r²SCAN gives Ca$_2$CuPd$_3$Si$_4$ in P-4m2 (remark: metallic, and in good metals electrons carry most of the heat) a Pugh's ductility index (B/G) of 2.97, a longitudinal acoustic velocity of 5.36 km s⁻¹, a shear sound velocity of 2.58 km s⁻¹, an average acoustic velocity of 2.90 km s⁻¹, a Debye temperature θ$_D$ of 335 K and a minimum lattice contribution to the thermal conductivity of 0.88 W m-1 K-1.

r²SCAN gives FeRh$_9$Ru$_2$ in P4/mmm a Drude plasma energy ħΩ_p of 4.58 eV, a v$_F$,rms of 3.35 ×10⁵ m/s, a ρ·λ of 8.66 ×10⁻¹⁶ Ω m², a smallest intraband plasma frequency of 3.62 eV, a Drude plasma energy (maximum over directions) of 4.99 eV and a product of resistivity and electron mean free path along the most favourable axis of 7.43 ×10⁻¹⁶ Ω m².

r2SCAN+rVV10 gives AgK$_2$S$_4$V in Fddd a number of 3p electrons per potassium atom in filled states of 6.0, a K 3p-band center vs. VBM (occupied states) of -13.28 eV, a number of 4d electrons per silver atom in filled states of 9.7, an Ag 4d-band center vs. VBM (occupied states) of -3.77 eV, a number of 3d electrons per vanadium atom in filled states of 3.8 and a V 3d-band center vs. VBM (occupied states) of -2.62 eV.

r²SCAN predicts that CuPtS$_4$Sn in Imma has an unscreened Drude plasma energy of 2.91 eV, a minimum unscreened plasma energy over polarizations of 2.48 eV, an energy of the lowest plasmon mode of 1.18 eV, an energy width of the transparent range above the plasmon of 0.00 eV, a percentage of solar radiation absorbed by an opaque slab of 64 % and a T$_{vis}$ of a 10 nm film of 40 %.

r²SCAN gives Ag$_3$AuBa$_2$Ga$_4$ in P-4m2 a Fermi-level DOS projected onto Ba 5d orbitals (per eV per Ba atom) of 0.68, a Fermi-level DOS projected onto Ag 4d orbitals (per eV per Ag atom) of 0.073, a Fermi-level DOS projected onto Au 5d orbitals (per eV per Au atom) of 0.11, a Fermi-level DOS projected onto Ga 4s orbitals (per eV per Ga atom) of 0.049 and a Fermi-level DOS projected onto Ga 4p orbitals (per eV per Ga atom) of 0.85.

r2SCAN+U+rVV10 shifted to the HSE06 gap predicts that PbMn2Br6 in C2/m has a refractive index in the long-wavelength limit of 2.04, a high-frequency dielectric constant of 4.16, a refractive index at a wavelength of 589 nm of 2.11, a double refraction at long wavelengths of 0.109, a birefringence (λ = 589 nm) of 0.127 and an Abbe's number of 21.

r²SCAN predicts that Ba$_2$CdO$_6$Po in Fm-3m has an energy above the convex hull of 0.0 meV per atom, a cohesion energy of 4.38 eV per atom, a mass density of 7.38 g/cm³ and a SOC-corrected formation energy of -1.866 eV per atom.

r²SCAN gives Ir$_2$Pt$_4$Rh$_3$ in C2/m a ρλ figure of merit along the worst transport axis of 6.45 ×10⁻¹⁶ Ω m².